Simulation summary

Ta$_{2}$Lu$_{2}$O$_{7}$Cl$_{2}$ [C2/m] by r2SCAN => number of 2p electrons per oxygen atom in filled states 4.9, normalized first moment of the occupied O 2p projected density of states about the VBM -2.46 eV, number of 3p electrons per chlorine atom in filled states 5.4, normalized first moment of the occupied Cl 3p projected density of states about the VBM -1.53 eV